a free-standing (110) film of 8 cation layers cut from tetragonal (P42/nmc) HfO2 (indexed on a 3.6 × 3.6 × 5.2 Å cell, bare) was studied in HSE06 on r2SCAN+rVV10 geometries (remark: not checked against measurements; it may have no barrier to the lower form; only metastable), where its surface energy (mean of both faces) equals 1.72 J/m2, its total energy relative to the bulk m-phase (P21/c) equals 502.6 meV per cation and its absolute electrostatic potential energy difference between the vacuum regions on either side of the slab equals 0.01 eV.
a substrate-free ZrO<sub>2</sub> film 6 cation layers thick, cut parallel to the (100) plane of the antipolar Pbca crystal (indexed on a 10.1 × 5.3 × 5.1 Å cell, with 1 × (3 O replaced by 2 N) on each face per 27 Å² cell) was studied in PBEsol on r2SCAN+rVV10 geometries (remark: not checked against measurements), where its surface energy (mean of both faces, relative to the crystal and free NH3 and H2O at 0 K) equals 4.36 J/m2, its relative energy ΔE with the bulk m-phase (P21/c) and isolated NH<sub>3</sub> and H<sub>2</sub>O at 0 K as reference states equals 1255.4 meV per cation, its energy of the uncleaved crystal above the bulk monoclinic phase (space group P21/c) equals 41.0 meV per cation, its energy to replace 3 O of the bare film with 2 N, using NH<sub>3</sub> and producing H<sub>2</sub>O (negative if favored) equals 4.403 eV and its absolute electrostatic potential energy difference between the vacuum regions on either side of the slab equals 0.00 eV.
a free-standing (110) film of 8 cation layers cut from monoclinic (P21/c) Hf0.5Zr0.5O2 (Hf and Zr in alternate planes, bare) was studied in r2SCAN+rVV10 (remark: not checked against measurements), where its surface energy (mean of both faces) equals 1.80 J/m2, its total energy relative to the bulk m-phase (P21/c) equals 538.1 meV per cation, its energy of the uncleaved crystal above the bulk monoclinic phase (space group P21/c) equals 0.4 meV per cation and its absolute electrostatic potential energy difference between the vacuum regions on either side of the slab equals 0.05 eV.